Computed values

At the GGA-PBE level, hexagonal close-packed Tl shows a basal-plane ρλ of 13.49 10⁻¹⁶ Ω m² and a ρλ figure of merit for c-axis transport of 9.101 10⁻¹⁶ Ω m².

According to GGA-PBEsol, Ru3Co in R-3m, rhombohedral has a basal-plane ρλ of 3.729 10⁻¹⁶ Ω m² and a ρλ figure of merit for c-axis transport of 5.371 10⁻¹⁶ Ω m².

At the GGA-PBEsol level, CuCo2 in P-3m1 shows a basal-plane ρλ of 6.432 10⁻¹⁶ Ω m² and a ρλ figure of merit for c-axis transport of 9.202 10⁻¹⁶ Ω m².

According to GGA-PBE, gamma-MoC (pressure: 12 GPa) has a basal-plane ρλ of 15.19 10⁻¹⁶ Ω m² and a ρλ figure of merit for c-axis transport of 18.40 10⁻¹⁶ Ω m².